Computed values

bare tungsten(110), reaction MoF6 → MoF6* (between the inhibitors) at a full inhibitor layer of pyridine (bound by pyridine → C5H4N* + ½ H2; 4.7 per nm²), less one molecule per cell,, surface cell area 1.48 nm² / r2SCAN+rVV10 (remark: not checked against measurements; the inhibitors move aside, over an unknown barrier; the top may be a constrained point on the way into the layer) / ΔETS (vs. separated reactants): -2.36 eV
OH-terminated amorphous SiO2 (4.1 OH nm⁻²), reaction O-H* + HfCl4 → O-HfCl3* + HCl at a full inhibitor layer of butyl(dimethylamino)dimethylsilane (bound by SiMe2(nBu)(NMe2) + H* → SiC6H15* + C2H7N; 2.1 per nm²), less one molecule per cell,, surface cell area 1.45 nm² / optB88-vdW//r2SCAN+rVV10 (remark: not checked against measurements; one patch of a glass that a learned potential made; the slab has a lower form) / ΔETS (vs. separated reactants): -0.49 eV / activation barrier from the adsorbed state: 0.54 eV / ΔETS, inhibited minus uninhibited surface, each at its best site: 0.20 eV / ΔE, separated reactants → adsorbed products: -0.86 eV / reaction energy to the fully separated products, referenced to the separated reactants: -0.50 eV
bare Ru(0001), reaction Hf(NMe2)4 → Hf(NMe2)3* + NMe2* (Hf(NMe2)4 = tetrakis(dimethylamido)hafnium) at a full inhibitor layer of butylphosphonic acid (bound by BuPO3H2 → PC4H10O3* + ½ H2; 5.7 per nm²), 1.57 nm² cell / optB88-vdW//r2SCAN+rVV10 (remark: not checked against measurements; a structure isn't fully relaxed; a surface atom is drawn up, over an unknown barrier; from a constrained structure, not a true saddle; the reference layer relaxed to a lower form) / ΔETS (vs. separated reactants): 5.15 eV / activation barrier from the adsorbed state: 6.00 eV / ΔETS, inhibited minus uninhibited surface, each at its best site: 7.71 eV
bare molybdenum(110), reaction GaMe3 → GaMe2* + Me* (GaMe3 = trimethylgallium) at a full inhibitor layer of aniline (bound by aniline → C6H6N* + ½ H2; 2.6 per nm²), less one molecule per cell,, surface cell area 1.54 nm² / r2SCAN+rVV10 (remark: not checked against measurements; from a constrained structure, not a true saddle) / ΔETS (vs. separated reactants): -2.01 eV
Si2N2O (amorphous), reaction Si-O + HCl → Si-Cl + H-O of one molecule with one Si-O bond, site selected for a low-energy activated complex, Si–O distance 1.63 Å, first shell of 3 O and 1 N for the attacked Si and 2 Si for the leaving O, Si–O–Si = 122° / PBE0-D3(BJ) on r2SCAN+rVV10 geometries (remark: barely checked against measurements; a learned potential made the glass; probably about 0.2 eV too low, to judge by coupled cluster on molecules; the attacked bond doesn't fully break) / transition state energy ETS (referenced to the free gas and pristine glass): 0.78 eV / ΔE‡ relative to the molecule's lowest minimum beside the bond: 0.86 eV
hydroxylated monoclinic ZrO2 (-111) surface with a bridging OH density of 4.5 nm⁻², reaction Zr(NMe2)4 → Zr(NMe2)3* + NMe2* (Zr(NMe2)4 = tetrakis(dimethylamido)zirconium) at a full inhibitor layer of acetic acid (bound by AcOH + OH* → C2H3O2* + H2O; 4.5 per nm²), less one molecule per cell,, surface cell area 1.33 nm² / rev-vdW-DF2//r2SCAN+rVV10 (remark: not checked against measurements; from a constrained structure, not a true saddle) / ΔETS (vs. separated reactants): 0.31 eV / activation barrier from the adsorbed state: 1.14 eV / ΔETS, inhibited minus uninhibited surface, each at its best site: 1.36 eV
bare copper(111), reaction [C6H4N3]* + HfCp(NMe2)3 → NMe2* + [C6H4N3]Hf(C5H5)(NMe2)2* (HfCp(NMe2)3 = (cyclopentadienyl)tris(dimethylamido)hafnium) at a full inhibitor layer of benzotriazole (bound by benzotriazole → C6H4N3* + ½ H2; 4.7 per nm²), surface cell area 1.48 nm² / optB88-vdW//r2SCAN+rVV10 (remark: not checked against measurements; a structure isn't fully relaxed; a surface atom is drawn up, over an unknown barrier; from a constrained structure, not a true saddle) / ΔETS (vs. separated reactants): 5.85 eV / activation barrier from the adsorbed state: 6.67 eV
OH-terminated amorphous HfO2 (6.7 OH nm⁻²), reaction [C6H5N]H* + Hf(NEtMe)4 → [C6H5N]Hf(NEtMe)3* + HNEtMe (Hf(NEtMe)4 = tetrakis(ethylmethylamido)hafnium) at a full inhibitor layer of aniline (bound by aniline + OH* → C6H6N* + H2O; 4.2 per nm²), less one molecule per cell,, surface cell area 1.19 nm² / rev-vdW-DF2//r2SCAN+rVV10 (remark: not checked against measurements; one patch of a glass that a learned potential made) / ΔETS (vs. separated reactants): 0.28 eV / ΔE, separated reactants → adsorbed products: 0.31 eV / reaction energy to the fully separated products, referenced to the separated reactants: 0.39 eV
amorphous Si3N4 with 4.3 NH2 and 4.3 NH per 100 Å² of surface, reaction [C11H19O2]* + HfCp(NMe2)3 → NMe2* + [C11H19O2]Hf(C5H5)(NMe2)2 (HfCp(NMe2)3 = (cyclopentadienyl)tris(dimethylamido)hafnium) at a full inhibitor layer of 2,2,6,6-tetramethyl-3,5-heptanedione (enol) (bound by Hthd + NH2* → C11H19O2* + NH3; 1.7 per nm²), surface cell area 1.16 nm² / ωB97M-V//r2SCAN+rVV10 (remark: not checked against measurements; from a constrained structure, not a true saddle; its edge-sharing tetrahedra may be unusually reactive; one patch of a glass that a learned potential made; the slab has a lower form) / ΔETS (vs. separated reactants): 6.63 eV / activation barrier from the adsorbed state: 7.49 eV
amorphous Al2O3 with 7.2 OH per nm², reaction [C6H4N3]* + MoO2Cl2 → Cl* + [C6H4N3]MoO2Cl at a full inhibitor layer of benzotriazole (bound by benzotriazole + OH* → C6H4N3* + H2O; 3.6 per nm²), less one molecule per cell,, 1.11 nm² cell / rev-vdW-DF2//r2SCAN+rVV10 (remark: not checked against measurements; from a constrained structure, not a true saddle; one patch of a glass that a learned potential made; the slab has a lower form) / ΔETS (vs. separated reactants): 0.56 eV / activation barrier from the adsorbed state: 1.75 eV
amorphous Zr2Al2O7, reaction Al-O + NH3 → Al-NH2 + H-O of one molecule with one Al-O bond, at one 1.85 Å bond picked as typical, with the attacked Al bonded to 6 O, and the leaving O to 2 Al and 1 Zr at angles of 111° and 114° to the bond / PBE0-D3(BJ) on r2SCAN+rVV10 geometries (remark: barely checked against measurements; a learned potential made the glass; other bonds change too; probably about 0.2 eV too low, to judge by coupled cluster on molecules; the search is unsure in glasses with a metal; the attacked bond doesn't fully break) / transition state energy ETS (referenced to the free gas and pristine glass): 2.43 eV / ΔE‡ relative to the molecule's lowest minimum beside the bond: 0.28 eV